| Compound | Space group | Theory | Result |
|---|---|---|---|
| MnCo2Al8 | Cmmm | DFT-r2SCAN | volume per atom 16 Å³ per atom |
| FeSi4P4 | P1 | r2SCAN+rVV10 | crystallographic density D_x 3.41 g cm⁻³; energy relative to competing phases -38 meV per atom; cohesive energy (E_coh) 4.55 eV atom⁻¹ |